Computed values

hydroxylated wurtzite ZnO(0001) with a bridging OH density of 5.6 × 10¹⁴ cm⁻², surface Zn atom (bonded to 4 O; 1.1 Å below the adsorbate-free surface's top heavy atom; one of 3 alike) beside reacted AlCl3 (split into AlCl2 (on O and Zn) and Cl (on Zn)), surface coverage 0.92 nm⁻² by r2SCAN ΔSCF on r2SCAN+rVV10 geometries (remark: its lab check passed, but had no case like this; the slab has an unscreened polarization field; the slab's own field lowers the top's lines by roughly 0.2 eV against the substrate's; its calibration, in a metal, may not carry over; other products may be lower) => EB(Zn 2p3/2) (adsorbate-free surface E_vac = 0, calibrated to one experimental line) 1024.53 eV